First-principles data

AgCaP (space group P2$_1$/m, No. 11) by HSE06 -> computed smallest valence-to-conduction band separation at the same k-point 0.58 eV, computed electronic band gap E$_g$ with SOC included 0.58 eV, computed minimum direct band gap with spin-orbit coupling 0.58 eV
TlCaCuCl4 (space group P21/m) by r2SCAN+rVV10 -> nearest-neighbour bond length d(Cu–Cl) 2.23 Å, nearest-neighbour bond length d(Ca–Cl) 2.70 Å, nearest-neighbour bond length d(Tl–Cl) 3.02 Å
CrNbO$_6$Ta (space group P4$_2$nm, No. 102) by HSE06 -> computed smallest valence-to-conduction band separation at the same k-point 1.28 eV
PmS$_3$Yb (space group Cmcm, No. 63) by r2SCAN -> formation energy per atom -2.2 eV atom⁻¹
Bi$_3$Ca$_6$P (space group C2/m, No. 12) by r2SCAN shifted to the HSE06 gap with spin–orbit coupling -> principal refractive index at 589 nm (47° from a) 3.92, refractive index n along [010] at λ = 589 nm 3.98, 589 nm refractive index for polarization 14° off the c-axis 4.10
Am$_2$CrGa$_6$ (space group Fm-3m, No. 225) by r2SCAN -> real part of the relative permittivity at 633 nm 1.5, dielectric loss factor ε″ at 633 nm wavelength 24
AsSbSn (space group P3m1, No. 156) by r2SCAN+rVV10 -> V$_{zz}$ at the Sn nucleus -0.97 ×10²¹ V/m², Sn-site field-gradient asymmetry parameter 0.00, V$_{zz}$ at the Sb nucleus 0.62 ×10²¹ V/m², Sb-site field-gradient asymmetry parameter 0.00, magnitude of e²qQ/h at the Sb site 8.11 MHz, Sb NQR frequency ν$_{NQR}$ (highest line) 2.43 MHz
Cs5U2S4AtCl8 (space group Immm) by r2SCAN+rVV10 -> hull distance 0.0 meV atom⁻¹, volumetric mass density 4.31 g cm⁻³, formation energy per atom including spin-orbit coupling -1.971 eV atom⁻¹
VMoGaC (space group P-6m2) by r2SCAN -> avg. Im ε$_{inter}$ for λ from 800 to 2500 nm 34
GeMn$_3$Ti$_2$ (space group P6$_3$/mmc, No. 194) by r2SCAN -> bulk elastic modulus 96 GPa
CaRh2GaSi (space group I4mm) by r2SCAN -> mean Bader effective charge Q$_B$ of Ca 1.43 e, mean Bader effective charge Q$_B$ of Rh -0.99 e, mean Bader effective charge Q$_B$ of Ga 0.07 e, mean Bader effective charge Q$_B$ of Si 0.47 e
mercuric selenide (HgSe) (space group Pm-3n, No. 223) by r2SCAN+rVV10 -> wavelength at the reflectance minimum 520 nm, minimum reflectance of the dip 20 %